{"compound": "RbTe", "space_group": "Pbam, orthorhombic", "system": "neutral interstitial Rb (Rb_i), supercell size: 32 atoms", "method": "HSE06 hybrid DFT", "remark": "doubtful: the cell, or its vacuum, may be too small for this result", "theoretical widest gap near the Fermi level [eV]": 0.512, "theoretical gap between filled and empty levels [eV]": 0.000}
{"compound": "stannite Cu2CdSnTe4", "system": "substitutional In on the Cd site (In_Cd), 1 out of 4", "method": "HSE06 hybrid DFT", "theoretical widest gap near the Fermi level [eV]": 0.414, "theoretical gap between filled and empty levels [eV]": 0.000}